Computed values

Compound; Space group; experiment; Functional; net spin moment [μB per atom]
orthorhombic ZnO; Immm; "ZnO (P63mc): saturation moment per atom = 0.0045 μB (298 K, defect-induced magnetism, 480 nm thick film, maximum versus thickness; bulk is diamagnetic, SQUID magnetometry)"; r²SCAN; 0.00
KAg(CN)2; P-31c; -; r²SCAN; 0.00
tetragonal Ta4Pd; I4/mmm; -; r²SCAN; 0.00
tetragonal OsBeSi; I4mm; -; r²SCAN; 0.00
hexagonal Ta4Bi2P3; P6_3/mmc; -; r²SCAN+D4; 0.00
rhombohedral ScGaS2; R-3m; -; r²SCAN; 0.00
trigonal Nb2Ag2Hg7Pb5S4; P3m1; -; GGA-PBEsol; 0.00
rhombohedral Mg2InTaO6; R3; -; GGA-PBEsol; 0.00